CsK2OCl (P4/mbm, #127) by PBEsol -> shear modulus (VRH average) 11.18 GPa, Young's modulus (Voigt–Reuss–Hill average) 28.17 GPa, C11 35.22 GPa, C12 12.24 GPa, C13 9.04 GPa
Pd3NiSi2 (P-4m2, #115) by PET-OMat-S (machine-learned potential) -> shear modulus (VRH average) 37.89 GPa, Young's modulus (Voigt–Reuss–Hill average) 105.2 GPa, C11 212.4 GPa, C12 123.6 GPa, C13 135.0 GPa, C33 203.4 GPa
wolframite-type ScTaO4 (P2/c) by r2SCAN -> shear modulus (VRH average) 79.80 GPa, Young's modulus (Voigt–Reuss–Hill average) 210.1 GPa, Poisson's ratio ν_H in the Hill approximation 0.316, isotropic aggregate V_P 6.588 km s⁻¹, polycrystalline transverse sound velocity 3.415 km s⁻¹, Debye temperature (elastic) 500.9 K
Sn2GeSe3 (P3m1, #156) by r2SCAN -> shear modulus (VRH average) 18.17 GPa, Young's modulus (Voigt–Reuss–Hill average) 45.69 GPa, C11 83.27 GPa, C12 23.00 GPa, C13 22.40 GPa
AlGa3S4Te2 (Cm, #8) by PBEsol -> shear modulus (VRH average) 19.81 GPa, Young's modulus (Voigt–Reuss–Hill average) 47.91 GPa, highest zone-center phonon frequency of the computed cell 437.3 1/cm, formation energy referenced to the I41md phases of Ga2S2Te and Al2S2Te 0.600 meV atom⁻¹, Poisson's ratio ν_H in the Hill approximation 0.209, isotropic aggregate V_P 3.627 km s⁻¹
MgMoIr2 (P4/mmm, #123) by PET-OMat-S (machine-learned potential) -> shear modulus (VRH average) 112.7 GPa, Young's modulus (Voigt–Reuss–Hill average) 284.4 GPa, C11 397.0 GPa, C12 94.16 GPa, C13 140.1 GPa, C33 261.2 GPa
Ti3NiCu8 (P-3m1, #164) by PET-OMat-S (machine-learned potential) -> shear modulus (VRH average) 26.68 GPa, Young's modulus (Voigt–Reuss–Hill average) 74.86 GPa, C11 174.7 GPa, C12 118.1 GPa, C13 85.48 GPa, C33 228.8 GPa
MoMn4 (I4/m, #87) by MACE-MPA-0 (machine-learned potential) -> shear modulus (VRH average) 62.29 GPa, Young's modulus (Voigt–Reuss–Hill average) 157.8 GPa, C11 202.1 GPa, C12 46.60 GPa, C13 94.17 GPa, C33 143.2 GPa
Ba4ZrSnO8 (Cmmm, #65) by PET-OMat-S (machine-learned potential) -> shear modulus (VRH average) 51.08 GPa, Young's modulus (Voigt–Reuss–Hill average) 131.0 GPa, highest zone-center phonon frequency of the computed cell 704.6 1/cm, Poisson's ratio ν_H in the Hill approximation 0.282, isotropic aggregate V_P 5.247 km s⁻¹, polycrystalline transverse sound velocity 2.889 km s⁻¹
Cs3KAg4O4 (P1, #1) by SevenNet-l3i5 (machine-learned potential) -> shear modulus (VRH average) 7.21 GPa, Young's modulus (Voigt–Reuss–Hill average) 19.39 GPa, Poisson's ratio ν_H in the Hill approximation 0.345, isotropic aggregate V_P 2.655 km s⁻¹, polycrystalline transverse sound velocity 1.292 km s⁻¹, Debye temperature (elastic) 139.2 K
Pb4As2ClBr (P2/m, #10) by SevenNet-l3i5 (machine-learned potential) -> shear modulus (VRH average) 9.68 GPa, Young's modulus (Voigt–Reuss–Hill average) 26.65 GPa, Poisson's ratio ν_H in the Hill approximation 0.376, isotropic aggregate V_P 2.556 km s⁻¹, polycrystalline transverse sound velocity 1.139 km s⁻¹, Debye temperature (elastic) 122.5 K
Al2BiSbO8 (Cmmm, #65) by MACE-MPA-0 (machine-learned potential) -> shear modulus (VRH average) 101.7 GPa, Young's modulus (Voigt–Reuss–Hill average) 258.5 GPa, Poisson's ratio ν_H in the Hill approximation 0.271, isotropic aggregate V_P 7.125 km s⁻¹, polycrystalline transverse sound velocity 3.994 km s⁻¹, Debye temperature (elastic) 592.8 K